DFT results

Cu3BS4 in I-42m, compare: mixture | BEEF-vdW | formation energy in BEEF-vdW: -0.297 eV per atom | spread of the formation energy over BEEF-vdW's ensemble: 0.096 eV per atom | spread of the energy above the mixture of its competing phases: 4 meV per atom | share of the ensemble in which it lies below the mixture of its competing phases: 100 %
NaAlTiO4 in Pmc21, compare: mixture | BEEF-vdW | formation energy in BEEF-vdW: -2.773 eV per atom | spread of the formation energy over BEEF-vdW's ensemble: 0.306 eV per atom | spread of the energy above the mixture of its competing phases: 12 meV per atom | share of the ensemble in which it lies below the mixture of its competing phases: 0.00 %
dugganite-type Pb3Zn3V2TeO14, compare: elements | BEEF-vdW | formation energy in BEEF-vdW: -1.688 eV per atom | spread of the formation energy over BEEF-vdW's ensemble: 0.190 eV per atom